{"formula": "cubic CaLaCo4", "sg": "F-43m", "case": "neutral calcium on the lanthanum site (CaLa), 24-atom supercell, elemental reference states", "xc": "r2SCAN+rVV10", "defect formation energy [eV]": 0.11}
{"formula": "(001) tetragonal FeSi2 surface", "sg": "P4/mmm", "case": "d_slab = 15.3 Å", "xc": "optB88-vdW", "remark": "doubtful: it includes the strain energy of another functional's geometry", "surface energy [J/m2]": 2.09}
{"formula": "HfS3", "sg": "P21/m", "case": "Y substituting for Hf, 1 in 8", "xc": "r2SCAN+D3(BJ)", "substitution energy [eV]": 0.36}
{"formula": "rhombohedral Ta3V3Pt2", "sg": "R32", "xc": "GGA-PBEsol", "density of states within about 0.4 eV of the Fermi level [states/eV per atom]": 1.168, "energy of mixing from V3Pt and Ta3Pt in the Pm-3n structure [meV/atom]": 14.75}
{"formula": "YSc3Al2N6", "sg": "C2/m", "case": "neutral N vacancy (next to 2 Al and 4 Sc), 36-atom cell", "xc": "HSE", "computed widest gap near the Fermi level [eV]": 0.637, "computed gap between filled and empty levels [eV]": 0.000}
{"formula": "V3Pd2", "sg": "I4/mmm", "case": "neutral Pd vacancy, 25-atom cell", "xc": "HSEsol", "density of states within about 0.4 eV of the Fermi level [states/eV per atom]": 0.637}
{"formula": "hexagonal Sc10Ga3Bi3", "sg": "P-62m", "case": "neutral bismuth on the gallium site (BiGa), 32-atom supercell, elemental reference states", "xc": "PET-OMAD-S (machine-learned potential)", "defect formation energy [eV]": -0.30}
{"formula": "Pt2B", "sg": "P63/mmc", "case": "Hf substituting for Pt, 25% Hf", "xc": "GGA-PBEsol", "density of states within about 0.4 eV of the Fermi level [states/eV per atom]": 0.613}
{"formula": "(11-20) rhombohedral KPF6 surface", "sg": "R-3", "case": "d_slab = 11.0 Å", "xc": "vdW-DF-cx", "electron affinity [eV]": 1.23}
{"formula": "C40 VSi2", "sg": "P6222", "xc": "rev-vdW-DF2", "computed band gap [eV]": 0.00, "experimental value": "band gap = 0 eV (a metal, no gap)"}
{"formula": "Mg2V2O7", "sg": "C2/m", "xc": "r²SCAN", "computed smallest direct gap [eV]": 3.055}
{"formula": "PtCu3", "sg": "Pm-3m", "case": "Cd substituting for Pt, 1 in 8", "xc": "r2SCAN+SOC", "remark": "doubtful: it includes the strain energy of another functional's geometry", "substitution energy [eV]": 0.56}
{"formula": "Mo2Ga2C", "sg": "P63/mmc", "case": "Ti substituting for Mo, 1 in 16", "xc": "HSE", "density of states within about 0.4 eV of the Fermi level [states/eV per atom]": 0.333}
{"formula": "β-MgMoO4", "case": "germanium atom occupying an oxygen lattice site (GeO) (site 2 of 5), 1 in every 32 substituted", "xc": "LDA", "net spin moment of the cell [μB]": 2, "largest spin moment on one atom [μB]": 0.863}
{"formula": "HfNb3CN2", "sg": "C2", "case": "Si substituting for C, 1 in 5", "xc": "GGA-PBEsol", "density of states within about 0.4 eV of the Fermi level [states/eV per atom]": 0.420}
{"formula": "NaCl-type GaTe", "case": "boron atom occupying a tellurium lattice site (BTe), 1 in every 16 substituted", "xc": "HSE", "remark": "doubtful", "substitution energy [eV]": 2.75}